crystal	symmetry	system	theory	average DOS within approximately ±0.2 eV of the Fermi level [states/eV per atom]
CuAsS	P-3m1	at the lattice parameters of CuAsSe	optPBE-vdW	0.324